DFT results

Compound	Symmetry	Functional	Plasma frequency [eV]	Rms Fermi velocity [×10⁵ m/s]	Resistivity times mean free path [×10⁻¹⁶ Ω m²]	Lowest plasma frequency [eV]	Highest plasma frequency [eV]	Resistivity times mean free path along best axis [×10⁻¹⁶ Ω m²]
Ni8Ge2Sb	C2/m	DFT-r2SCAN	4.09	3.47	11.0	3.57	4.55	9.35
HfNi9Ge2	P4/mmm	DFT-r2SCAN	2.10	2.10	27.8	2.03	2.13	27.8
CrNiPdPt	I-4m2	DFT-r2SCAN	4.18	3.22	9.90	2.81	4.72	8.11
VMoNi4	C2/m	DFT-r2SCAN	5.02	4.02	8.26	3.40	5.96	6.23
Ba4Al3TiO4(PO4)4F4	P-1	DFT-r2SCAN	0.21	0.63	751	0.01	0.30	368
YAgP2	P4/nmm	DFT-r2SCAN	5.01	9.99	21.8	1.03	6.10	14.8
Pd5Pt5Cu2	C2/m	DFT-r2SCAN	4.58	3.13	9.15	4.01	4.94	7.85
SrNiPdZn	R3m	DFT-r2SCAN	4.92	7.34	15.2	3.52	5.48	12.5
YMg2Ag4Zn	R-3m	DFT-r2SCAN	5.93	7.80	11.4	5.87	5.96	11.3
La2AuSb4	P-4m2	r2SCAN+rVV10	4.60	7.61	19.5	1.80	5.49	13.9
MgPdGa6	C2/m	DFT-r2SCAN	6.77	10.2	11.4	6.21	7.65	9.36
La2Pd9Al	Cmmm	DFT-r2SCAN	3.57	4.68	19.0	3.02	4.15	14.2
Sc8RuSn2	Immm	DFT-r2SCAN	2.23	2.38	25.8	1.88	2.73	18.1
CoPt2Zn8	Immm	DFT-r2SCAN	3.73	4.94	19.9	3.33	3.99	18.4
BaFeZnGa2	P4/mmm	DFT-r2SCAN	1.57	4.06	86.1	1.34	1.68	76.8
Sr2Ni3RhAs4	P-4m2	DFT-r2SCAN	3.28	3.60	20.3	2.27	3.68	15.8
SrNi2In	R3m	DFT-r2SCAN	3.39	4.14	21.6	2.26	3.83	17.9
CuMnRuO6	C2/c	r2SCAN+U	0.40	0.84	288	0.21	0.59	141
LaZnBi2	I4/mmm	r2SCAN+rVV10	4.35	7.26	21.5	1.62	5.20	15.4
Y2PtSe	Cmcm	DFT-r2SCAN	3.15	3.75	21.3	1.78	3.84	16.6
Fe3RuRh12	P4/mmm	DFT-r2SCAN	4.48	3.57	9.57	3.24	4.98	7.77
LiBa4Tl3	R-3m	DFT-r2SCAN	1.87	3.10	48.2	1.21	2.13	37.9
TiNi2P2	P-3m1	DFT-r2SCAN	4.03	3.93	13.0	3.84	4.39	11.3
Mg8Ag2In	C2/m	DFT-r2SCAN	5.77	8.84	14.1	5.20	6.36	11.7
La2Pd3Sn2	C2/m	DFT-r2SCAN	3.57	5.38	21.5	2.31	5.05	11.3
ordered NbW0.75Mo0.25	Pmmm	DFT-r2SCAN	7.64	8.39	7.41	7.02	8.13	6.48
Ag4AuGa3	I4/mmm	DFT-r2SCAN	7.69	11.3	9.92	6.75	8.12	8.86
MgGaAlGe	R3m	DFT-r2SCAN	5.25	10.9	20.2	2.83	6.10	15.0
Zr2NiRh5	Pbam	DFT-r2SCAN	4.68	4.00	9.74	4.24	5.06	8.67
AgGa5Bi	P4/mmm	DFT-r2SCAN	7.94	11.7	9.53	7.78	8.26	8.80
Ti2VGa	P4/mmm	DFT-r2SCAN	2.79	2.03	14.3	2.56	2.89	13.9
tetragonal Fe3B	I-4	DFT-r2SCAN	3.16	2.71	17.5	3.08	3.32	17.1